Simulation summary

Crystal & Symmetry & Case & Method & Remark & Result \\
\hline
hexagonal lanthanum oxide & - & N replacing O complexed with Zr replacing La (NO–ZrLa) & r2SCAN & the host may rearrange around N_O–Zr_La(+6); N_O–Zr_La(+6) may not be converged; the host may rearrange around N_O(+5); N_O(+5) may not be converged & complex binding energy for (N$_{\mathrm{O}}$-Zr$_{\mathrm{La}}$)[6+] from N$_{\mathrm{O}}$[5+] + Zr$_{\mathrm{La}}$[+] (> 0 is attractive) 0.37 eV \\
La4 O7 S3 Si2 & #141 & P replacing Si (PSi) & r2SCAN with HSE06 band edges & further charges may be stable & transition level (−/+) above E$_{v}$ 3.05 eV; transition level (−/+) below E$_{c}$ 0.69 eV \\
Ge$_{0.743}$Pb$_{0.257}$Te & #160 & randomly mixed alloy & r2SCAN+rVV10 & - & cell volume per atom 29.4 Å³/atom \\
gallium niobate (GaNbO$_{4}$) & #12 & Ga monovacancy (VGa) & HSE06 & - & double donor level (+/2+) above E$_{v}$ 1.08 eV; double donor level (+/2+) below E$_{c}$ 4.04 eV \\
Au2 O7 Se2 & #32 & O monovacancy (VO), 2a site at (0, 0, 0.69) & r2SCAN+rVV10 with HSE06 band edges & - & number of unpaired electrons per defect of charge 0 0.00; number of unpaired electrons per defect of charge -1 1 \\
silver(II) fluorosulfate (AgS$_{2}$O$_{6}$F$_{2}$) & #14 & (010) surface, terminated by half a layer of F, with O, half a layer of O, S, S, O, O, 2 O (out of 3 O), half a layer of F and 2 Ag beneath, from the bulk band edges & HSE06 & - & VBM depth below vacuum 9.32 eV \\
(110)-oriented In9 Ni4 Pr11 surface & #65 & Pr-terminated, with PrIn beneath and, on the other side, PrIn-terminated, with PrIn and In beneath & r2SCAN & - & averaged surface energy E$_{surf}$ 0.93 J/m²; average of the principal surface stresses (mean of both faces, tension positive) 0.8 N/m \\
tetragonal scheelite bismuth vanadate & - & Sn replacing Bi (Sn$_{\mathrm{Bi}}$) & HSE06 & - & transition level (−/+) above E$_{v}$ 2.07 eV; transition level (−/+) below E$_{c}$ 1.22 eV \\
cubic scandium oxide & - & Ta in an interstitial position (Ta$_{\mathrm{i}}$) & DD-RSH-CAM & - & zero-phonon line energy E$_{ZPL}$ for capture of an electron by the defect with charge +5 3.88 eV; relaxation energy for electron capture in charge state +5 1.19 eV; mean phonon energy E$_{ph}$ for capture of an electron by the +5 charge state 71 meV; lower bound to the Huang-Rhys S factor for electron capture at a centre in charge state +5 16.7; configuration-coordinate crossing-point barrier for electron capture by the +5 charge state 1.53 eV; peak emission energy E$_{em}$ for electron capture at charge +5 (if radiative) 2.70 eV \\
Ti3PtGa2 & P4/mmm & (001) surface, ending in Ga over Ti and Ga & r2SCAN & - & WF 4.10 eV \\
Y3NbO7 & P-1 & (102) surface, ending in O over O and O & r2SCAN & - & filled surface-state level above E$_{v}$ 0.33 eV; energy of the lowest unoccupied surface state below the CBM 0.17 eV; direction-averaged surface stress (tensile positive) 2.5 N/m \\
fluorite ceria & - & Sc replacing Ce complexed with an O monovacancy (ScCe–VO) & HSE06 & - & complex binding energy for E$_{F}$ = E$_{v}$ + E$_{g}$/2 (> 0 is attractive) 0.77 eV \\
La3AgSiSe7 & P63 & F on Se's site, site 2b at 1/3 2/3 0.24 & r2SCAN with HSE06 band edges & - & transition level (−/+) above E$_{v}$ 1.85 eV; transition level (−/+) below E$_{c}$ 0.51 eV \\
2H-tungsten disulfide & #194 & H replacing S (HS) & HSE06 & - & donor level (0/+) above E$_{v}$ 0.28 eV; donor level (0/+) below E$_{c}$ 1.30 eV; acceptor level (−/0) above E$_{v}$ 1.07 eV; acceptor level (−/0) below E$_{c}$ 0.52 eV \\
(100)-oriented Ga1 O3 Y1 surface & #15 & Ga-terminated, with O and 2 O beneath & r2SCAN & - & direction-averaged surface stress (tensile positive) -4.5 N/m \\
In3 O6 Sn1 & #148 & neutral In monovacancy (VIn), In-rich growth conditions & r2SCAN & - & unrelaxed defect formation energy 0.89 eV \\
(100)-oriented orthorhombic BaZn$_{2}$As$_{2}$ surface & - & terminated by half a layer of Ba, with As, Zn, Zn, As, As, Zn, Zn, As, 2 Ba and As beneath, from the bulk band edges & r2SCAN & - & VBM depth below vacuum 2.59 eV \\
(010)-oriented Ba3 S5 Si1 surface & #62 & Ba-terminated, with S beneath, from the bulk band edges & HSE06 & - & conduction band minimum below the vacuum level -0.03 eV \\
barium diselenide (BaSe$_{2}$) & #15 & H in an interstitial position (H$_{\mathrm{i}}$), Δμ at the growth limit of lowest defect ΔH$_{f}$ & r2SCAN+rVV10 with HSE06 band edges & - & formation energy in the +1 charge state with the Fermi level at the valence band maximum 0.70 eV; formation energy in the 0 charge state with the Fermi level at the valence band maximum 1.61 eV; formation energy in the -1 charge state with the Fermi level at the valence band maximum 2.20 eV \\
Se4 Te2 W3 & #187 & Te on the W site (TeW), 1a site, fractional coordinates 0, 0, 0, growth limit where the defect forms most readily & r2SCAN+rVV10 with HSE06 band edges & further charges may be stable & formation energy in the +2 charge state with the Fermi level at the valence band maximum 3.33 eV; formation energy in the +1 charge state with the Fermi level at the valence band maximum 3.53 eV; formation energy in the 0 charge state with the Fermi level at the valence band maximum 3.99 eV; formation energy in the -1 charge state with the Fermi level at the valence band maximum 4.83 eV \\
Al3 Ga1 O6 & #2 & O monovacancy (VO), site multiplicity 2, Wyckoff letter i, coordinates 0.12, 0.83, 0.67 & HSE06 & further charges may be stable & transition level (0/2+) above E$_{v}$ 2.84 eV; transition level (0/2+) below E$_{c}$ 2.96 eV \\
Be3 O4 Sr1 & #190 & Pr replacing Sr (PrSr) & HSE06 & further charges may be stable; 4f levels left out & donor level (0/+) above E$_{v}$ 4.92 eV; donor level (0/+) below E$_{c}$ 0.80 eV; acceptor level (−/0) above E$_{v}$ 5.44 eV; acceptor level (−/0) below E$_{c}$ 0.28 eV \\
(001)-oriented Ag1 Mo1 O6 P1 surface & #14 & terminated by Ag (out of AgO$_{2}$), with half a layer of O, O, 2 O (out of AgO$_{2}$) and AgMo$_{2}$OP beneath & r2SCAN & - & filled surface-state level above E$_{v}$ 0.13 eV; energy of the lowest unoccupied surface state below the CBM 0.20 eV; direction-averaged surface stress (tensile positive) -0.3 N/m \\
B4 zinc oxide & - & N replacing O complexed with N replacing O (NO–NO) & HSE06 & the host may rearrange around N_O–N_O(+3); the host may rearrange around N_O(+3) & complex binding energy for p-type limit, E$_{F}$ = E$_{v}$ (> 0 is attractive) 2.26 eV \\